Calculated properties

Zr3RuZn2 (P-3m1), (10-10) surface, 12.0 Å film / PBEsol / surface energy γ 1.83 J/m²
Pd6SiSb2 (P-62m), (10-10) face, 18.1 Å thin film / HSE06 / density of electronic states g(E) within roughly 0.2 eV on either side of the Fermi level 0.234 states/eV per atom